First-principles data

formula  symmetry  system  functional  remark  result  measured
ilmenite-type NaNbO3  R-3  -2% biaxial strain parallel to (0001)  DFT (PBEsol)  -  computed electronic band gap 4.18 eV  unstrained NaNbO3 (Pbcm): band gap 3.48 eV
PdPtAs4  P21/c  -  MS2  doubtful  density of states within about 0.4 eV of the Fermi energy 0.122 states/eV per atom  -
Na2SnBr4  Cmmm  -  MS1  -  atomic volume 31.9 Å³/atom  -
ordered RbCuS0.5Se0.5  Amm2  lattice fixed to that of Cs2Cu2SSe  r2SCAN meta-GGA  -  computed electronic band gap 1.70 eV  -